B3LYP run on KS₄SiYb (P2₁) finished: spin moment of ytterbium = 0.89 μB